PBEsol predicts that a nanosheet of HfSn3S4Se4 has a valence band maximum below the vacuum level of 6.19 eV.

MACE-MPA-0 (machine-learned potential) predicts that Ba4ZrTiSn2O12 (space group I4/mmm) has an isotropic shear modulus μ (Hill approximation) of 83.43 GPa, a Young's modulus E in the Hill approximation of 208.9 GPa, a frequency of the highest optical mode at Γ in the computed cell of 710.0 cm^-1 and a mixing enthalpy with respect to P4/mmm Ba2TiSnO6 and P4/mmm Ba2ZrSnO6 of -1.212 meV per atom.

PBEsol predicts that a nanosheet of Fe2AsCl (space group P4mm) (1 layer) (remark: doubtful) has a work function of 5.21 eV.

PBEsol0 predicts that Mg6SeSTe4 (space group C2/m) has a computed band gap of 1.79 eV.

PET-OMat-S (machine-learned potential) predicts that NbZrCN(110) surface (space group P4/mmm) (9.0 Å film) has a surface energy σ of 1.14 J/m^2.

PBEsol+D3(BJ) gives the (100) surface of stishovite (SiO2) (space group P42/mnm) (6.3 Å film) an EA of 4.05 eV. In the lab, SiO2 (phase not stated) shows an electron affinity of 0.9 eV.

PBEsol predicts that SnGeSi2O8 (space group Pm) has a V/N of 9.3 Å³/atom.

LDA predicts that FeSi-type ruthenium monosilicide(001) surface (space group P213) (9.5 Å film) (remark: doubtful: it includes the strain energy of another functional's geometry) has a surface energy σ of 2.55 J/m^2.

PW91 gives TiVO4(100) surface (space group Cmmm) (6.5 Å film) a valence band maximum below the vacuum level of 5.62 eV.

PBE0+D3(BJ) predicts that wurtzite silver bromide(11-20) surface (8.7 Å film) has a computed min. direct gap of 3.628 eV. When bulk AgBr (phase not stated) is measured, the smallest direct gap is 4.44 eV (4.2 K, exciton peak plus binding energy, optical absorption).

EAM (force field) gives CoPt2Ni (space group Pmmm) a V/N of 12.8 Å³/atom.

PBEsol gives the (11-20) surface of hcp Y (space group P63/mmc) (5.4 Å film) a mean nearest-neighbor separation of 3.362 Å, a film thickness measured between the outermost atomic centers of 3.423 Å and a smallest interatomic separation of 3.362 Å.

PBEsol predicts that rock salt quicklime has a static k value of 15.5. Measurements on it find a static permittivity of 11.8 (NaCl type).

r2SCAN predicts that the v_Mg^{0} defect in MgZnSe2 (space group R-3m) (28-atom cell) has an average outward relaxation of the first-neighbor shell around the defect of 0.089 Å and a greatest distance moved by any host atom of 0.106 Å.

LDA predicts that C49 titanium disilicide(001) surface (space group Cmcm) (8.8 Å film) has a work function of 4.71 eV. Experimentally, TiSi2 (Fddd) has a work function of 3.95 eV.

WC predicts that Zr substituting for Al (4-fold site) in θ-Al2O3 (space group C2/m) (1 in 12) has a total spin moment ms of the cell of 1 μB and a maximum atom-resolved spin moment of 0.616 μB.

PBE+D3(BJ) gives the v_Al^{0} defect in AlInO3 (space group R3c) (40-atom cell) a total spin moment ms of the cell of 3 μB and a maximum atom-resolved spin moment of 0.364 μB.

PBE predicts that MgAg (space group Pm-3m) has a computed band gap of 0.00 eV. In the lab, it shows a band gap of 0 eV (metallic, no gap).

PBE gives FeMo2(11-20) surface (space group P-3m1) (10.9 Å film) (remark: doubtful: it includes the strain energy of another functional's geometry) a surface energy σ of 2.53 J/m^2.

PBEsol predicts that O substituting for N (next to 4 Hf and 2 Zr) in HfZrN2 (space group P4/mmm) (1 in 16) has a substitution energy E_sub of -1.12 eV.

PBEsol predicts that a (001) film of MoCo2B4 (about 12 Å thick, with Mn for the outermost Co) has a magnetization M of 0.14 μB per atom.

LDA predicts that the (10-10) surface of Fe2Ni (space group P-3m1) (16.8 Å film) has a surface energy σ of 2.85 J/m^2.

PBEsol predicts that α-tungsten diphosphide(100) surface (3.7 Å film) has a surface energy σ of 1.75 J/m^2.

HSE06@PBE gives 2H-SiGe(10-10) surface (13.5 Å film, hydrogen-capped) a computed min. direct gap of 1.327 eV.